With DD-PBE0 on HSE06 geometries, we obtain for Al on Zr's site next to Cl on O's site in monoclinic ZrO2 (space group P21/c) (charge +1, spin 1/2, on the O site with 3 Zr at a mean 2.09 Å, about C1 symmetry) (remark: this charge is never the stable one) a summed spin population Σρ(Al) of 0.00 electrons, a summed spin population Σρ(Cl) of 0.06 electrons, a summed spin population Σρ(O) of 0.98 electrons and a summed spin population Σρ(Zr) of -0.03 electrons.

Calculations on La on Zr's site next to W on Hf's site in HfZrO4 (space group Pc) (polar orthorhombic phase, Hf and Zr in alternate (001) planes, charge 0, spin 1/2, about C1 symmetry, nucleus: Zr with 7 O at 2.03 to 2.26 Å, 3.48 Å from the atom with the most spin) with PBEsol on HSE06 geometries (remark: not checked against measurements) yield a quadrupole interaction constant eQV_zz/h for zirconium-91 of 16.2 MHz.